DFT results

BiSbSe₃ [R3m] by PET-OMAD-S+D3(BJ) (machine-learned potential) (remark: without LO-TO splitting) → highest-frequency Γ mode without LO–TO splitting 200 cm-1